* HfPt8 (I4/mmm): GGA-PBEsol (remark: without LO-TO splitting) highest zone-center phonon 173 cm-1
* In4AlPSb4 (Imm2): MACE-MPA-0 (machine-learned potential) (remark: without LO-TO splitting) highest zone-center phonon 321 cm-1
* Ti5TaRu6 (Immm): GGA-PBEsol (remark: without LO-TO splitting) highest zone-center phonon 323 cm-1
* Hf2TiNi (P4/mmm): PET-OMat-S (machine-learned potential) (remark: without LO-TO splitting) highest zone-center phonon 226 cm-1